DFT results

When Nb8Co7NiLa8Ca8O48 (space group P1, #1) is calculated with r2SCAN+U, the bulk elastic modulus is 159 GPa.

When SnTe5 (space group P2/m, #10) is calculated with r2SCAN+rVV10, the bulk elastic modulus is 39 GPa.

We ran r2SCAN on Sc6GeS4 (space group C2/m, #12) and found that its bulk elastic modulus is 87 GPa.

We ran r2SCAN on Ca3YPt4 (space group I4/mmm) and found that its bulk elastic modulus is 85 GPa.

When Ru4ZnP2 (space group Pnma) is calculated with r2SCAN, the bulk elastic modulus is 250 GPa.

We ran r2SCAN on Sc4HfN4 (space group I4/m) and found that its bulk elastic modulus is 179 GPa.

We ran r2SCAN on V12Sr16O39 (space group P1, #1) and found that its bulk elastic modulus is 150 GPa.

When Ni2CaSi (space group P63/mmc, #194) is calculated with r2SCAN+rVV10, the bulk elastic modulus is 91 GPa.

When GaRuU (space group P-62m, #189) is calculated with PBEsol, the bulk elastic modulus is 154 GPa.

We ran r2SCAN+rVV10 on GdSb2 (space group Cmce) and found that its bulk elastic modulus is 64 GPa.

When MnP-type IrSi (space group Pnma, #62) is calculated with r2SCAN+rVV10, the bulk elastic modulus is 237 GPa.

We ran r2SCAN on SnCd2O4 (space group R-3, #148) and found that its bulk elastic modulus is 107 GPa.